{"compound": "hexagonal AgAl₂Cu", "space_group": "P6₃mc", "method": "LAK", "average volume per atom [Å3/atom]": 16.1}
{"compound": "rhombohedral Cu₃S₂Sn₂", "space_group": "R-3m", "method": "hybrid DFT (HSE06)", "heat of formation [eV per atom]": -0.04}
{"compound": "orthorhombic Ag₃AuLa₂Si₄", "space_group": "C222", "system": "under 4.5 GPa pressure", "method": "DFT (r2SCAN)", "unit cell dimension a [Å]": 6.034, "cell parameter along the b axis [Å]": 10.43, "unit-cell edge length c [Å]": 6.012, "theoretical density [g/cm3]": 7.993, "mean NN distance [Å]": 2.599, "shortest center-to-vertex distance in the Au coordination polyhedron [Å]": 2.564}
{"compound": "monoclinic Mo₂NTa", "space_group": "C2/m", "method": "hybrid DFT (HSE06)", "lowest optical-branch frequency at the BZ center (negative for an imaginary mode) [cm^-1]": 126.5}